Calculated properties

Q: What does rev-vdW-DF2 give for the band of the scissor of BH2 bonded to two Si (one mode per cell) at the reacting site after the step B2H6(g) → BH3* + BH3(g) (at the two atoms of one dimer (bare Si and bare Si)) on otherwise H-terminated Si₀.₂₅Ge₀.₇₅(001)-(2×1) (simulation cell of 2.5 nm²) (remark: the product may have lower forms)?
A: The harmonic vibrational wavenumber ν̃ is 1025 1/cm.

Q: What does rev-vdW-DF2 give for the band of the bend of OH bonded to Si (the higher in wavenumber of 2 such; one mode per cell) at the reacting site before the step O-Ru(C5H5)* + H2O + H2O → O-Ru(OH)* + CpH + H2O (earlier: RuCp2 binds at O-H and loses Cp as CpH) on α-cristobalite SiO2(101) with 4.9 single silanols per nm² (1.6 nm² cell) (remark: such values missed their lab check in r2SCAN+rVV10)?
A: The harmonic vibrational wavenumber ν̃ is 1037 1/cm.

Q: What does PBEsol give for the band of the bend of IrH bonded to 9 Ir (the lower in wavenumber of 2 such; 3 modes per cell) at the reacting site after the step H2 → H* + H* (H2 dissociates at a bond to H) on uncovered (111) face of iridium (simulation cell of 1.0 nm²) (remark: such values missed their lab check in r2SCAN+rVV10; the product may have lower forms)?
A: The mean harmonic wavenumber weighted by IR intensity is 366 1/cm.

Task: estimate the PBEsol at r²SCAN's lattice result for Al on Ge's site next to interstitial H in rutile GeO2 [P42/mnm] (charge 0, C1 symmetry, local vibrational mode: the highest of 4, mainly a stretch of O-H).
Answer: ω_harm 3103 1/cm

Q: What does rev-vdW-DF2 give for the band of the O-H stretch of weakly hydrogen-bonded OH bonded to two Al and Mo (one mode per cell) at the reacting site before the step O-H* + (O)2MoF4* → (O)3MoF3* + HF (earlier: MoF6 binds at O-H and loses F as HF, then the grafted group loses F as HF to another O-H) on hydroxylated α-Al₂O₃(0001) slab bearing 15.3 bridging OH per square nanometer of surface (simulation cell of 1.4 nm²) (remark: such values missed their lab check in r2SCAN+rVV10)?
A: The harmonic vibrational wavenumber ν̃ is 3630 1/cm.

Q: What does rev-vdW-DF2 give for the band of the bend of OH bonded to two Hf (the highest in wavenumber of 5 such; one mode per cell) at the reacting site before the step O-H* + MoO2Cl2 → O-MoO2Cl* + HCl on amorphous HfO₂ with a surface OH density of 6.7 nm⁻² (simulation cell of 1.2 nm²) (remark: such values missed their lab check in r2SCAN+rVV10; one small patch, and a learned potential made the glass)?
A: The harmonic vibrational wavenumber ν̃ is 941 1/cm.

Task: estimate the r2SCAN result for Al on Ga's site next to interstitial N in wurtzite GaN [P63mc] (charge +2, C1 symmetry, local vibrational mode: the 6th highest of 8, mostly of atoms other than the defect's N and Al, in a phonon gap) (remark: its lab check passed, but had no case like this).
Answer: ω_harm 444 1/cm and harmonic frequency with ¹⁵N substituted for ¹⁴N at an N site 1.18 Å from the defect N atom 432 1/cm

Task: estimate the PBEsol at r²SCAN's lattice result for the Si_Hf-Sr_Hf complex in HfZrO₄ (hafnium zirconate) [Pc] (polar orthorhombic phase, Hf and Zr in alternate (001) planes, charge -2, C1 symmetry, local vibrational mode: the 2nd highest of 3) (remark: its lab check passed, but had no case like this).
Answer: ω_harm 806 1/cm

Q: What does PBEsol at r²SCAN's lattice give for the Be_Ga-Te_As complex in CuAu-I ordered GaInAs₂ (In and Ga in alternate (001) planes (the real alloy is mostly random), charge 0, Cs symmetry, local vibrational mode: the 3rd highest of 3)?
A: The harmonic vibrational frequency (64-site supercell, single k-point) is 374 1/cm.

Task: estimate the rev-vdW-DF2 result for the band of the Si-N stretch of NH2 bonded to Si (2 modes per cell) at the reacting site before the step N-H* + SiMe3Cl → N-SiMe3* + HCl on (0001) surface of β-Si₃N₄ bearing 6.0 NH₂ and 6.0 NH per square nanometer (simulation cell of 1.5 nm²) (remark: such values missed their lab check in r2SCAN+rVV10).
Answer: mean harmonic wavenumber weighted by IR intensity 810 1/cm

Task: estimate the r²SCAN+rVV10 result for the band of the Si-O stretch of O bonded to Ga and Si (one mode per cell) at the reacting site before the step O-H* + O-Si(SiCl3)Cl2* → (O)2Si(SiCl3)Cl* + HCl (earlier: Si2Cl6 binds at O-H and loses Cl as HCl; SiCl3 = trichlorosilyl) on amorphous InGaZnO₄ with a surface OH density of 6.9 nm⁻² (simulation cell of 1.2 nm²) (remark: such values missed their lab check in r2SCAN+rVV10; one small patch, and a learned potential made the glass).
Answer: harmonic vibrational wavenumber ν̃ 1053 1/cm and harmonic freq. (deuterated, H → D) 1053 1/cm

Task: estimate the rev-vdW-DF2 result for the band of the skeletal bend at C bonded to two C, N and two W (mixed with the symmetric W-C stretch of C bonded to two C, N and two W; the 3rd highest in wavenumber of 3 such; one mode per cell) at the reacting site after the step aniline → NHPh* + H* (aniline dissociates at a bond to H) on uncovered (110) face of tungsten (simulation cell of 1.1 nm²) (remark: such values missed their lab check in r2SCAN+rVV10; the product may have lower forms).
Answer: harmonic vibrational wavenumber ν̃ 337 1/cm

Q: What does r²SCAN+rVV10 give for a gain peak (mostly the antisymmetric As-H stretch of AsH2 bonded to Ge) in the infrared difference spectrum (after less before, reacting groups only, field normal to the surface, 20 cm-1 line width) of the step AsH3(g) → AsH2* + H* (at the two atoms of one dimer (bare Ge and bare Ge)) on clean (2 × 1) Ge(001) surface (simulation cell of 2.6 nm²) (remark: the product may have lower forms)?
A: The harmonic vibrational wavenumber ν̃ is 2150 1/cm.

Q: What does rev-vdW-DF2 give for the band of the rock of CH3 bonded to Si (mixed with the antisymmetric Si-C stretch of CH3 bonded to Si; the 2nd highest in wavenumber of 3 such; one mode per cell) at the reacting site after the step SiMe3Cl → SiMe3* + Cl* on bare Si(100), with buckled dimers (p(2×2)) (1.2 nm² cell) (remark: the product may have lower forms)?
A: The harmonic vibrational wavenumber ν̃ is 725 1/cm.

Task: estimate the rev-vdW-DF2 result for the band of the bend of GeH bonded to Ge and two Si (2 modes per cell) at the reacting site after the step O-H* + Hf(NMe2)4 → O-Hf(NMe2)3* + HNMe2 on Si₀.₅Ge₀.₅(100), with OH on each dimer's Si and H on its Ge, on alternate sides of the row (simulation cell of 1.2 nm²) (remark: one random arrangement of the alloy; the product may have lower forms).
Answer: mean harmonic wavenumber weighted by IR intensity 538 1/cm

Task: estimate the rev-vdW-DF2 result for the band of the umbrella of CH3 bonded to Al (one mode per cell) at the reacting site after the step AlMe3 → AlMe2* + Me* on bare Mo(110) (1.1 nm² cell) (remark: such values missed their lab check in r2SCAN+rVV10; the product may have lower forms).
Answer: harmonic vibrational wavenumber ν̃ 1152 1/cm

Task: estimate the PBEsol result for the band of the symmetric Ru-O stretch of O bonded to two Ru (one mode per cell) at the reacting site after the step RuO4 → RuO3* + O* on uncovered (0001) face of ruthenium (simulation cell of 1.0 nm²) (remark: such values missed their lab check in r2SCAN+rVV10; the product may have lower forms).
Answer: harmonic vibrational wavenumber ν̃ 626 1/cm

Q: What does rev-vdW-DF2 give for the band of the N-H stretch of weakly hydrogen-bonded NH bonded to three Al (one mode per cell) at the reacting site before the step N-H* + N-Hf(NH2)3* → (N)2Hf(NH2)2* + NH3 (earlier: HfCl4 binds at N-H and loses Cl as HCl, then NH3 replaces the grafted group's Cl with NH2, releasing HCl (three times)) on AlN(10-10) with all Al on-top sites singly occupied by NH₂ and all N on-top sites by H (simulation cell of 0.9 nm²)?
A: The harmonic vibrational wavenumber ν̃ is 3280 1/cm.

Q: What does PBEsol give for the band of the Si-O stretch of O bonded to Ga and Si (mixed with the Ga-O stretch of O bonded to Ga and Si; one mode per cell) at the reacting site after the step O-H* + SiMe3(NMe2) → O-SiMe3* + HNMe2 on GaAs(110) with all Ga on-top sites singly occupied by OH and all As on-top sites by H (simulation cell of 1.4 nm²) (remark: the product may have lower forms)?
A: The harmonic vibrational wavenumber ν̃ is 923 1/cm.

Task: estimate the HSE06 at r²SCAN's lattice result for the Mg_Zr-N_O complex in baddeleyite (zirconium(IV) oxide) (charge +2, at a 3-fold site of O, C1 symmetry, local vibrational mode: the 2nd highest of 2, an asymmetric O-N-O stretch) (remark: its lab check passed, but had no case like this).
Answer: ω_harm 1023 1/cm

Q: What does r2SCAN give for C on Si's site next to Si on C's site in 4H-SiC [P63mc] (4H polytype, charge +1, Cs symmetry, local vibrational mode: the 4th highest of 5, mostly of atoms other than the defect's C and Si, in a phonon gap) (remark: its lab check passed, but had no case like this)?
A: The ω_harm is 698 1/cm, the ω_harm (¹²C → ¹³C at the defect's C) is 696 1/cm and the ω_harm (¹²C → ¹³C at one C 1.67 Å from defect C) is 691 1/cm.